DFT results

1T-PtSe2 (P-3m1) was studied in r2SCAN+D3, where its exfoliation energy equals 26.6 meV/Å². Within r2SCAN+rVV10, tetradymite (Bi2Te2S) (R-3m) is found to have an exfoliation energy of 18.4 meV/Å². Within optB86b-vdW, Sn5Se6 (R-3m) is found to have an exfoliation energy of 26.8 meV/Å². Mg2Ga2S5 (P-3m1) was studied in rev-vdW-DF2, where its exfoliation energy equals 16.1 meV/Å². Within r2SCAN+D4, TiTaSe4 (P2/m) is found to have an exfoliation energy of 18.0 meV/Å². TiSe5 (Cmcm) was studied in r2SCAN+D4, where its exfoliation energy equals 15.0 meV/Å². Within r2SCAN+D4, ordered Hf0.5Zr0.5S3 (Pm) is found to have an exfoliation energy of 16.2 meV/Å². AlSe (R3m) was studied in r2SCAN+rVV10, where its exfoliation energy equals 14.3 meV/Å². SiS (Pnma) was studied in r2SCAN+D4, where its exfoliation energy equals 31.8 meV/Å². HfSe5 (Cmcm) was studied in vdW-DF3-opt2, where its exfoliation energy equals 18.1 meV/Å².